With r2SCAN+U shifted to the HSE06 gap, we obtain for rhombohedral Li4Fe3AlO8 (lithium iron aluminum oxide) (R-3m, rhombohedral) a refractive index at 589 nm (across c) of 2.10 and a refractive index at 589 nm (along c) of 1.94.
Calculations on CrNbF6 (P-1) with r2SCAN+U yield a field gradient Vzz (Cr) of -5.28 ×10²¹ V/m², a field gradient's asymmetry (Cr) of 0.23, a quadrupole coupling size (Cr) of 19.2 MHz, a highest NQR line (Cr) of 9.66 MHz, a field gradient Vzz (Nb) of 4.62 ×10²¹ V/m² and a field gradient's asymmetry (Nb) of 0.11.
Calculations on WMo2Te4Se2 (P-6m2) with r2SCAN+rVV10 yield an electron mass (in the ab plane) of 0.31 m_e.
With r2SCAN+rVV10, we obtain for monoclinic Cu3STe (P2_1/m, monoclinic) a permittivity at 633 nm (ε1) of 3.2 and a permittivity at 633 nm (ε2) of 2.6.